Calculations on a Si atom (in C8H11O2Si; bonded to 2 O and C, and to O of the surface) of the adsorbed product of the step O-H* + SiPh(OMe)3 → O-SiPh(OMe)2* + MeOH on a-SiO₂ with OH coverage of 4.1 nm⁻² (adsorbed at a surface density of 0.69 × 10¹⁴ per cm²) with HSE06 ΔSCF on r2SCAN+rVV10 geometries (remark: not checked against measurements; one small patch, and a learned potential made the glass; the surface is metastable, as it has a lower form; the product may have lower forms) yield a core-level Si 2p3/2 binding-energy shift (relative to Si bonded to 3 O and C in gaseous SiPh(OMe)3) of 0.68 eV.